Simulation summary

GGA-PBE gives the (010) surface of IrMoO5 [Amm2] (9.9 Å film) a surface energy σ of 0.6 J m-2. r2SCAN+D3(BJ) gives ordered InSe0.5S0.5 [P63mc, #186] (remark: doubtful: it includes the strain energy of another functional's geometry) a formation energy of -0.7 eV/atom. PET-OMat-S (machine-learned potential) predicts that GaIn2AsSb2 [Imm2, #44] has a formation energy of -0.1 eV/atom. GGA-PBE gives the (010) face of In6P5As [Cm, #8] (18.8 Å thick film) an E_vac − E_VBM of 5.2 eV. GGA-PBE predicts that a (001) thin film of Co (~12 Å thick, outermost Co replaced by Fe) has a workfunction of 4.7 eV. DFT-LDA predicts that the (110) face of zinc-blende ZnS [F-43m, #216] (3.9 Å thick film) (remark: doubtful: it includes the strain energy of another functional's geometry) has a surface energy σ of 0.5 J m-2. GGA-PBEsol predicts that Al3Ga2InAs6 [Pm, #6] has a lattice parameter a of 7.046 angstrom, a b lattice parameter of 4.065 angstrom and a c-axis length of 9.959 angstrom. HSE06@PBE predicts that an atomically thin sheet of ordered WSe0.5Te1.5 [C2/m, #12] (1-layer-thick film) (remark: doubtful) has an EA of 3.0 eV.